When Ta$_3$VO$_{10}$ in Pm, #6 (under an applied pressure of 20 GPa) is calculated with GLLB-SC, the theoretical band gap is 3.11 eV.
When tetragonal BaO2 in I4/mmm is calculated with HSE06@PBE, the theoretical band gap is 3.90 eV.